Computed values

* argutite (germanium dioxide), Cr atom occupying a Ge lattice site, charge -1, spin 3/2, about D2h symmetry, nucleus: Ge with 6 O at 1.84 to 1.92 Å, 3.43 Å from the atom with the most spin, mean of 4 alike: DD-PBE0 on HSE06 geometries CQ(⁷³Ge) 24.8 MHz, local spin population from Voronoi analysis 0.002 electrons